Q: What does r²SCAN+rVV10 give for the (10-1) GaS5Y6 surface (C2/m)?
A: The surface energy is 0.90 J/m^2.

Task: estimate the DFT (r2SCAN) result for the (20-1) Li2N5Ta3 surface (C2/m).
Answer: surface energy 1.33 J/m^2

Task: estimate the r²SCAN+rVV10 result for the (10-11) surface of CaGa2P2 (P63/mmc) (remark: may be polar).
Answer: surface energy 1.10 J/m^2

Q: What does RPBE give for the (01-1) surface of Pd13B2 (P-1)?
A: The surface energy is 1.21 J/m^2.

Q: What does DFT (r2SCAN) give for the (51-2) AgGaS3Zn surface (Cm)?
A: The surface energy is 0.49 J/m^2.

Task: estimate the r²SCAN+rVV10 result for the (10-10) wurtzite AsIn surface (P6_3mc).
Answer: surface energy 0.61 J/m^2
As measured, AsIn (F-43m) has a surface energy of 0.43 J/m² (single crystal, (110) face, indentation).

Q: What does DFT (r2SCAN) give for the (101) Ge2IrNi surface (Pmn2_1) (non-spin-polarized)?
A: The surface energy is 1.51 J/m^2.

Q: What does DFT (r2SCAN) give for the (010) Cl2FNNd2 surface (Ibam)?
A: The surface energy is 0.29 J/m^2.

Q: What does DFT (r2SCAN) give for the (111) surface of GeSi26C27 (F-43m) (remark: may be polar)?
A: The surface energy is 3.98 J/m^2.

Q: What does DFT (PBEsol) give for the (20-1) Pt3Sb4Sn2 surface (Pm)?
A: The surface energy is 0.95 J/m^2.

Q: What does DFT (r2SCAN) give for the (011) surface of CaY2BeO5 (Pna21)?
A: The surface energy is 1.47 J/m^2.

Q: What does DFT (r2SCAN) give for the (311) surface of C15 CaNi2 (Fd-3m)?
A: The surface energy is 1.24 J/m^2.

Task: estimate the DFT (r2SCAN) result for the (10-12) SbZr surface (P6_3/mmc).
Answer: surface energy 1.08 J/m^2

Q: What does DFT (r2SCAN) give for the (0001) Ge2Li3Ni4 surface (P-3m1)?
A: The surface energy is 0.72 J/m^2.

Q: What does r²SCAN+rVV10 give for the (001) CrO4Tl2 surface (Pnma) (non-spin-polarized)?
A: The surface energy is 0.30 J/m^2.

Q: What does DFT (r2SCAN) give for the (101) CuO6Sr2Te surface (I4/m)?
A: The surface energy is 1.02 J/m^2.